Simulation summary

| compound | symmetry | experiment | method | theoretical E$_g$^dir [eV] |
|---|---|---|---|---|
| zinc-blende ZnS | F$\bar{4}$3m, cubic | band gap = 3.6 eV (β, 0 K) | GW (G₀W₀@PBE) | 3.372 |
| Al$_2$NP | P3m1, trigonal | - | DFT-HSE06 | 0.181 |